With HSE06-D3(BJ)//r²SCAN+rVV10, we obtain for the reaction SiHCl(g) → SiHCl* (addition to dangling bonds; the Si atom bridges the two sites) at two neighbouring atoms of a step's edge (bare C and bare C) on otherwise H-covered 4H-SiC(0001) with bilayer steps (2.62 nm² cell) (remark: not checked against measurements) a product energy referenced to the separated reactants of -3.89 eV.
Calculations on the reaction Hf(NMe2)4 → HfC8H24N4(H2)* (in which the surface's O-H bond parts, with what it took from the surface in brackets; Hf(NMe2)4 = tetrakis(dimethylamido)hafnium) on amorphous Ta$_{2}$O$_{5}$ film surface with an areal OH density of 4.7/nm² (supercell area of 1.27 nm²) with optB88-vdW//r²SCAN+rVV10 (remark: not checked against measurements; one patch of a glass that a learned potential made; the slab has a lower form) yield a ΔE$_{rxn}$ (separated reactants → adsorbed products) of -3.21 eV.
Calculations on the reaction CH$_{2}$CH* + O* → C$_{2}$H$_{2}$* + OH* on the Rh(111) surface with rev-vdW-DF2 (remark: not checked against measurements) yield a ΔE of reaction with adsorbates at infinite separation of -0.13 eV.
Calculations on N$_{2}$H$_{4}$(a) → NH$_{2}$NH(a) + H(a) on the Mo(110) surface with a preadsorbed oxygen density of 10.7 atoms/nm² (A = 1.12 nm²) with optB88-vdW//rev-vdW-DF2 (remark: not checked against measurements; the layer rearranges into a lower form than its reference; the layer has a lower arrangement that the search missed) yield a ΔE of reaction with adsorbates at infinite separation of -0.72 eV.
With r²SCAN on r²SCAN+rVV10 geometries, we obtain for the reaction Si-Si + NH3 → Si-NH2 + H-Si of one molecule with one Si-Si bond in glassy SiO_x at x = 1.5 (Si$_{44}$O$_{66}$ structural model) (at one 2.34 Å bond picked as typical, with the attacked Si bonded to 2 O and 2 Si, and the leaving Si to 4 Si at angles of 96°, 97° and 104° to the bond) (remark: the same calculation in r2SCAN+rVV10 missed its lab check on reaction energies; the glass is a bond-switching model) an energy change on reaction, starting from the free gas and the gas-free glass (negative when favoured) of 0.82 eV.
Calculations on the surface reaction Rh(C$_{2}$H$_{5}$)F$_{3}$_ads → RhF$_{3}$_ads + C$_{2}$H$_{5}$_ads at the Al/Rh-terminated (110) surface of RhAl with rev-vdW-DF2 (remark: this method puts whole depositions too far uphill) yield a ΔE of reaction with adsorbates at infinite separation of 1.19 eV.
With RPBE//rev-vdW-DF2, we obtain for Pt–CH$_{3}$C(O)CHC(CH$_{2}$)O bond cleavage in adsorbed Pt(CH$_{3}$C(O)CHC(CH$_{2}$)O) on Pt(111), with both fragments staying adsorbed (remark: this method puts whole depositions too far uphill) a ΔE of reaction with adsorbates at infinite separation of 0.55 eV.
Calculations on loss of one Cl atom from adsorbed Al(CH$_{3}$)$_{2}$Cl$_{2}$ to the surface, forming Al(CH$_{3}$)$_{2}$Cl* and Cl*, on Al-terminated Al$_{3}$Ti(110) with optB88-vdW//rev-vdW-DF2 (remark: this method puts whole depositions too far uphill; an adsorbate has partly split) yield a ΔE of reaction with adsorbates at infinite separation of 0.26 eV.
With rev-vdW-DF2, we obtain for the elementary step CH$_{3}$CHOH* + * → CH$_{3}$CHO* + H* on W(110) (remark: not checked against measurements) a ΔE of reaction with adsorbates at infinite separation of -1.30 eV.
With rev-vdW-DF2, we obtain for the reaction HCO* → CH* + O* on Ir(111) precovered with 5.8 CH per nm² (1.03 nm² cell) (remark: not checked against measurements) a ΔE of reaction with adsorbates at infinite separation of 0.32 eV.
With rev-vdW-DF2, we obtain for splitting of chemisorbed CCN into adsorbed C2 and a nitrogen adatom on Si-terminated C54-type TiSi$_{2}$(111) (remark: not checked against measurements; the surface itself rearranges) a ΔE of reaction with adsorbates at infinite separation of -0.25 eV.
With r²SCAN+rVV10, we obtain for the reaction Si-O + H2O → Si-OH + H-O of one molecule with one Si-O bond in fluorosilicate glass (SiOF) with 7% F (modelled as Si36F8O68) (mean over 3 typical bonds) (remark: this method missed its lab check on reaction energies; the glass is a bond-switching model) an energy change on reaction, starting from the free gas and the gas-free glass (negative when favoured) of 0.28 eV.
Calculations on the elementary step SiH$_{2}$N(C(CH$_{3}$)(NCH$_{3}$))(CH$_{3}$)* → SiH$_{2}$* + Me-amd* over Si-terminated IrSi(011) in the b < a < c setting (Me-amd: N,N'-dimethylacetamidinate) with optB88-vdW//rev-vdW-DF2 (remark: not checked against measurements) yield a ΔE of reaction with adsorbates at infinite separation of -0.09 eV.
With optB88-vdW//rev-vdW-DF2, we obtain for Cl–H bond scission in HCl* to give Cl* and H* on Al-terminated γ-TiAl(110) (remark: not checked against measurements) a ΔE of reaction with adsorbates at infinite separation of -1.68 eV.
Calculations on the reaction [C5H7O2]* + Mo(C6H6)2 → [C5H7O2]Mo(C6H6)* + C6H6 at a full inhibitor layer of acetylacetone (enol) (bound by Hacac + OH* → C5H7O2* + H2O; 3.6 per nm²) on amorphous Al$_{2}$O$_{3}$ film surface with an areal OH density of 7.2/nm² (supercell area of 1.11 nm²) with r²SCAN+rVV10 (remark: not checked against measurements; a structure isn't fully relaxed; one patch of a glass that a learned potential made; the slab has a lower form) yield a ΔE$_{r}$ for non-interacting reactants going to non-interacting products of 1.32 eV.
With r²SCAN+rVV10//rev-vdW-DF2, we obtain for the decomposition of chemisorbed or physisorbed CH$_{2}$CNHCH to surface-bound CH$_{2}$CNHC and H on Co/Si-terminated CoSi(100) (remark: not checked against measurements; the slab's lower magnetic state isn't used) a ΔE of reaction with adsorbates at infinite separation of 0.63 eV.
With r²SCAN+rVV10//rev-vdW-DF2, we obtain for the surface reaction NO(ads) → N(ads) + O(ads) on Ru(0001) (remark: not checked against measurements) a ΔE of reaction with adsorbates at infinite separation of -2.66 eV.
Calculations on the reaction Al(N(CH3)2)* + H* → Al* + HN(CH3)2* on Al-terminated θ-CuAl2(001) with rev-vdW-DF2 (remark: this method puts whole depositions too far uphill) yield a ΔE of reaction with adsorbates at infinite separation of -0.12 eV.
Calculations on the reaction ScCp2Cl* + Al* → ScCp2* + AlCl* on Al/Sc-terminated Al3Sc(111) with r²SCAN+rVV10//rev-vdW-DF2 (remark: this method puts whole depositions too far uphill) yield a ΔE of reaction with adsorbates at infinite separation of 0.02 eV.
With RPBE//rev-vdW-DF2, we obtain for Al(C$_{2}$H$_{5}$)$_{2}$* + TaCl$_{5}$* → Al(C$_{2}$H$_{5}$)$_{2}$Cl* + TaCl$_{4}$* on Al$_{3}$Ta(110) (Al termination) (remark: this method puts whole depositions too far uphill; the program warned about an electronic state) a ΔE of reaction with adsorbates at infinite separation of -1.19 eV.
With rev-vdW-DF2//r²SCAN+rVV10, we obtain for the etch step Cl2(g) → Cl (on 1 W) + Cl (on 2 W) (Cl2 breaking its Cl-Cl bond) on bare tetragonal W2N(001), of the β-Mo2N type (cell area 1.46 nm²) (remark: not checked against measurements; its electronic state is in doubt; the surface is metastable, as it has a lower form) an energy of reaction, separated reactants to product of -5.64 eV.
With rev-vdW-DF2//r²SCAN+rVV10, we obtain for the etch step (*Si)2(*SiH)CH + F2(g) → (*Si)2CHF + *SiHF (F2 breaking the C-Si dimer bond; C in place of the reacting Si atom) on (2×1) Si(100) with one hydrogen atom chemisorbed on each atom of the surface dimers (in-plane cell area of 1.18 nm²) (remark: not checked against measurements; the product probably lies well above its usual form) a relative energy of the product (separated reactants = 0) of -6.02 eV.
With rev-vdW-DF2, we obtain for the splitting of surface-bound HCl into surface-bound Cl and H on (112)-oriented, Si-terminated tetragonal MoSi$_{2}$ predosed with nitrogen to a surface density of 9.7 atoms/nm² (A = 1.24 nm²) (remark: not checked against measurements; the surface itself rearranges; an adsorbed state may be short-lived; only a state on top of the layer, and a chemisorbed one may have been missed; the layer rearranges into a lower form than its reference; the layer has a lower arrangement that the search missed; may include a further rebuilding of the surface) a ΔE of reaction with adsorbates at infinite separation of -2.15 eV.
Calculations on SiCl$_{3}$CH$_{3}$(ads) → CH$_{3}$(ads) + SiCl$_{3}$(ads) on Ni(111) with optB88-vdW//rev-vdW-DF2 (remark: not checked against measurements) yield a ΔE of reaction with adsorbates at infinite separation of -0.45 eV.